formula  symmetry  case  method  remark  result  observed
Mg3CuO4  Cmmm  -  r²SCAN  has imaginary modes  most imaginary phonon frequency -117 cm-1; highest phonon frequency 685 cm-1; highest longitudinal phonon frequency at gamma 685 cm-1  -
Ni4ZrP2  P4_2/mnm  -  r²SCAN  -  rms displacement along one axis at 298 K (Zr) 0.065 Å; rms displacement along one axis at 298 K (Ni) 0.070 Å; rms displacement along one axis at 298 K (P) 0.065 Å  -
calcium magnesium metasilicate  C2/c  conduction electrons  HSE06 with spin–orbit coupling  -  Seebeck coefficient at 600 K (doping 1e+18 per cm³) -488 μV/K; Seebeck coefficient at 600 K (doping 1e+19 per cm³) -293 μV/K; Seebeck coefficient at 600 K (doping 1e+20 per cm³) -120 μV/K  -
4H-zinc selenide  -  conduction electrons  HSE06 with spin–orbit coupling  -  Seebeck coefficient at 900 K (doping 1e+18 per cm³) -385 μV/K; Seebeck coefficient at 900 K (doping 1e+19 per cm³) -197 μV/K; Seebeck coefficient at 900 K (doping 1e+20 per cm³) -67 μV/K  -
Sc4S3  Cmmm  -  r²SCAN  -  rms displacement at 298 K (Sc, a) 0.084 Å; rms displacement at 298 K (Sc, b) 0.086 Å; rms displacement at 298 K (Sc, c) 0.087 Å; rms displacement at 298 K (S, a) 0.079 Å; rms displacement at 298 K (S, b) 0.076 Å; rms displacement at 298 K (S, c) 0.074 Å  -
MnGaGe  P4/nmm  -  r²SCAN  -  highest phonon frequency 281 cm-1; mean phonon frequency 154 cm-1; Debye temperature of the mean phonon frequency 296 K; widest phonon gap 0 cm-1; zero point energy 28.7 meV/atom; isochoric specific heat at 298 K 0.360 J/(g K)  -
WBa2O5  Pnma  valence-band holes  r²SCAN with spin–orbit coupling  The holes are so heavy that they may hop rather than move in bands, which the calculation assumes  highest power factor over relaxation time (300 K) 10 ×10¹⁰ W/(m K² s); highest power factor over relaxation time (600 K) 12 ×10¹⁰ W/(m K² s); highest power factor over relaxation time (900 K) 12 ×10¹⁰ W/(m K² s)  -
LuNaP2S6  P-1  T/K = 300  r²SCAN  -  median free path (heat carriers) 13 nm; median speed (heat carriers) 2.1 km/s; median lifetime (heat carriers) 5.9 ps  -
Ba3CrSn2O9  C2/m  -  r²SCAN+U  -  highest phonon frequency 761 cm-1; highest longitudinal phonon frequency at gamma 760 cm-1; mean phonon frequency 299 cm-1; Debye temperature of the mean phonon frequency 573 K; widest phonon gap 51 cm-1; zero point energy 55.5 meV/atom  -
Ga2MgTeO6  C2/c  conduction electrons  HSE06 with spin–orbit coupling  -  Seebeck coefficient at 300 K (doping 1e+18 per cm³) -533 μV/K; Seebeck coefficient at 300 K (doping 1e+19 per cm³) -336 μV/K; Seebeck coefficient at 300 K (doping 1e+20 per cm³) -150 μV/K; Seebeck coefficient at 300 K (doping 1e+21 per cm³) -37 μV/K  -
RhPtF6  P-1  -  r²SCAN  -  mean phonon frequency (Pt) 159 cm-1; mean phonon frequency (Rh) 254 cm-1; mean phonon frequency (F) 333 cm-1  -
molybdenum difluoride dioxide  Pmc2_1  -  r²SCAN+rVV10  has imaginary modes  most imaginary phonon frequency -50 cm-1; highest phonon frequency 1050 cm-1  -
Sn2CaTe3  Immm  -  r²SCAN+rVV10  -  rms displacement at 298 K (Ca, a) 0.113 Å; rms displacement at 298 K (Ca, b) 0.114 Å; rms displacement at 298 K (Ca, c) 0.115 Å; rms displacement at 298 K (Sn, a) 0.136 Å; rms displacement at 298 K (Sn, b) 0.140 Å; rms displacement at 298 K (Sn, c) 0.135 Å  -
IrSnCrO6  P4_2nm  T/K = 300  r²SCAN+U  -  frequency below which heat is carried (50%) 79 cm-1; frequency below which heat is carried (90%) 159 cm-1  -
Rb2Cr2O7  C2/c  -  r²SCAN  -  electronic permittivity 2.76; ionic permittivity 3.48; refractive index 1.66; birefringence 0.093; reflectance below the gap 0.062; electronic polarisability 17.3 Å³ per formula unit  Rb2Cr2O7 (phase not stated): refractive index 1.824 (at 589 nm, greatest principal value)
copper iron selenide  P-42m  -  r²SCAN and PBEsol+U  -  strongest infrared line 248 cm-1; strongest infrared line's intensity 394 km/mol; total infrared intensity 560 km/mol; highest polar longitudinal frequency 265 cm-1  -
La2ZnRhO6  P21/c  -  r²SCAN  -  vibrational free energy (50 K) 55 meV/atom; vibrational free energy (100 K) 53 meV/atom; vibrational free energy (200 K) 41 meV/atom; vibrational free energy (298 K) 21 meV/atom; vibrational free energy (600 K) -77 meV/atom; vibrational free energy (1000 K) -266 meV/atom  -
VBaF6  P-1  -  r²SCAN+U  -  calculated least direct gap 1.41 eV  -
CdZn4Se5  R3m  electrons  HSE06 with spin–orbit coupling  -  Seebeck coefficient at 300 K (doping 1e+18 per cm³) -236 μV/K; Seebeck coefficient at 300 K (doping 1e+19 per cm³) -83 μV/K; Seebeck coefficient at 300 K (doping 1e+20 per cm³) -23 μV/K  -
ferroelectric lithium tantalate  R3c  conduction electrons  PBEsol on HSE06 bands with spin–orbit coupling  -  drift mobility at 300 K 11 cm²/(V s); weighted mobility at 300 K 53 cm²/(V s); diffusion coefficient at 300 K 0.28 cm²/s; momentum relaxation time at 300 K 10 fs; acoustic branches share of resistance to nearest 5 percent 10; conductivity mass at 300 K 1.6 m_e  -
hexagonal gadolinium indate  -  -  HSE06  -  electronic permittivity 3.90; refractive index 1.97; birefringence 0.022; reflectance below the gap 0.107; electronic polarisability 8.45 Å³ per formula unit  -
hexagonal lithium iodate  -  -  r²SCAN  signs depend on the cell's orientation  piezoelectric strain coefficient (d14) 2.0 pC/N; piezoelectric strain coefficient (d15) 55.8 pC/N; piezoelectric strain coefficient (d31) 5.4 pC/N; piezoelectric strain coefficient (d33) 17.5 pC/N  piezoelectric coefficient d15 55.5 pC/N (α, single crystal), piezoelectric coefficient d31 3.5 pC/N (α, single crystal), piezoelectric coefficient d33 48.5 pC/N (α, single crystal)
holmium oxychloride  P4/nmm  T/K = 300  r²SCAN  -  median speed (heat carriers along the best direction) 2.2 km/s; median lifetime (heat carriers along the best direction) 4.0 ps  -
Mn2GeO4  Pbam  at 300 K  r²SCAN+U  -  frequency below which heat is carried in 100 nm grains (50%) 120 cm-1; frequency below which heat is carried in 100 nm grains (90%) 302 cm-1  -